* amorphous HfO2 with 6.7 OH per nm², carrying the product of Ru(tmm)(CO)3 → Ru(tmm)(CO)2* + CO, reaction Ru(tmm)(CO)2* + H2 → RuH(CO)2(tmm·H)* (and then RuC6H8O2 leaves to the gas), 1.19 nm² cell, gas at 10 Pa: transition-state theory on HSE06-D3(BJ)//r2SCAN+rVV10 (remark: not checked against measurements; an upper limit; one patch of a glass that a learned potential made) common logarithm of the net per-site reaction rate in s⁻¹ at 150 °C, competition from other reactions ignored -3.9, common logarithm of the net per-site reaction rate in s⁻¹ at 250 °C, competition from other reactions ignored -2.4, common logarithm of the net per-site reaction rate in s⁻¹ at 350 °C, competition from other reactions ignored -1.4, common logarithm of the net per-site reaction rate in s⁻¹ at 450 °C, competition from other reactions ignored -0.6
* amorphous SiO2 bearing 4.1 fluorine atoms per square nanometer, reaction F* + Hf(MeCp)2Me(OMe) → Me* + Hf(MeCp)2F(OMe) (Hf(MeCp)2Me(OMe) = methoxo(methyl)bis(methylcyclopentadienyl)hafnium), 1.45 nm² supercell, gas pressure 10 Pa: transition-state theory on optB88-vdW//r2SCAN+rVV10 (remark: r2SCAN+rVV10 missed its lab check on sticking probabilities; a lower path may exist; one patch of a glass that a learned potential made; the adsorbed molecule has a nearly broken bond; the slab has a lower form; with estimated vibrations) common logarithm of the net per-site reaction rate in s⁻¹ at 150 °C, competition from other reactions ignored -7.5, common logarithm of the net per-site reaction rate in s⁻¹ at 250 °C, competition from other reactions ignored -7.0, common logarithm of the net per-site reaction rate in s⁻¹ at 350 °C, competition from other reactions ignored -6.6, common logarithm of the net per-site reaction rate in s⁻¹ at 450 °C, competition from other reactions ignored -6.3
* pristine (100) surface of TiN, reaction MoO2(acac)2 → C10H13MoO6* + H* (by C-H scission, with the H going to the surface's N; MoO2(acac)2 = bis(acetylacetonato)dioxomolybdenum), 1.78 nm² supercell, gas pressure 10 Pa: transition-state theory on optB88-vdW//r2SCAN+rVV10 (remark: r2SCAN+rVV10 missed its lab check on sticking probabilities; crowded by its periodic images; the adsorbed molecule has a nearly broken bond; the product can fall back, so it assumes a further step that takes 1 s; with estimated vibrations) common logarithm of the net per-site reaction rate in s⁻¹ at 150 °C, competition from other reactions ignored -9.2, common logarithm of the net per-site reaction rate in s⁻¹ at 250 °C, competition from other reactions ignored -7.3, common logarithm of the net per-site reaction rate in s⁻¹ at 350 °C, competition from other reactions ignored -6.1, common logarithm of the net per-site reaction rate in s⁻¹ at 450 °C, competition from other reactions ignored -5.1